First-principles data

Q: What does r2SCAN+U+rVV10 give for lithium copper oxide (LiCuO2) (#11)?
A: The density is 4.39 g/cm³.

Q: What does r2SCAN+U give for Ni3SiO5 (C2/m)?
A: The density is 5.47 g/cm³ and the ΔE vs. competing phases is 50 meV per atom.

Q: What does r2SCAN give for calcium yttrium oxide (Ca5Y2O8) (#12)?
A: The density is 3.80 g/cm³, the ΔE vs. competing phases is 62 meV per atom and the cohesive energy (E_coh) is 6.13 eV per atom.

Q: What does r2SCAN+U give for Ba2Fe2SiO7 (#4)?
A: The density is 4.60 g/cm³ and the ΔE vs. competing phases is 9 meV per atom.